First-principles data

Formula & Space group & Functional & Remark & Energy of formation [eV per atom] \\
\hline
rhombohedral Li₃LaAg₄ intermetallic & #166 & PET-OMAD-S (machine-learned potential) & - & -0.14 \\
monoclinic Al₅N₃As₂ & #8 & SOGGA & - & -0.74 \\
monoclinic ZrNi₃Ge₂Si₂ & #6 & LDA & doubtful: it includes the strain energy of another functional's geometry & -0.41 \\
orthorhombic In₃GaSn₄ intermetallic & #65 & AM05 & doubtful: it includes the strain energy of another functional's geometry & 0.01 \\
hexagonal SrHOI & #186 & PBEsol & - & -1.96 \\
La4Au3Ga & Pmm2 & PET-OMat-S (machine-learned potential) & - & -0.76 \\
tetragonal Cs₂CdTiO₄ (cesium cadmium titanium oxide) & #82 & RPA@r2SCAN & - & -2.22 \\
orthorhombic Ru₃CuPtNi₇ intermetallic & #47 & PET-OMat-S (machine-learned potential) & - & 0.16 \\